strontium manganese antimonide (SrMnSb2) (P4/nmm), (100) surface, 8.7 Å film / r²SCAN (remark: not the ground state; doubtful) / E_vac − E_F: 3.53 eV
InAl3P2Sb2 (C2) / PET-OMAD-S (machine-learned potential) / formation energy from the elements: -0.27 eV per atom
Mo-Co-Pt compound MoCoPt14 (P4/mmm) / r²SCAN / N(E) within ~0.4 eV of E_F: 1.043 states/eV per atom / spin polarization near the Fermi level: -2.36 % / maximum local spin moment: 2.345 μ_B
Ca5Pb3 (P63/mcm), Ag substituting for Pb, 1 in 12 / r²SCAN (remark: doubtful) / substitution energy: 0.92 eV
BaAg2SiSe2Te2 (Fmm2), (110) surface, 14.5 Å film / PBEsol / calculated band gap: 0.72 eV
strontium copper indium sulfide (SrCuInS3) (P21/m), (001) surface, 8.1 Å film / SevenNet-0 (machine-learned potential) / specific surface energy: 0.32 J/m2
ordered In0.5Ga0.5Se0.875Te0.125 (P1), neutral indium vacancy defect (Vac(In)) (site 2 of 4), 32-atom cell / r2SCAN+D3(BJ) / average outward displacement of the defect's nearest neighbors: -0.029 Å / max. displacement of host atoms: 0.745 Å
ordered TiPdNiIn0.5Al0.5 (P-4m2), neutral titanium vacancy defect (Vac(Ti)) (8-fold site), 32-atom cell, from the pure elements / PET-OMat-S (machine-learned potential) / E_f: 1.93 eV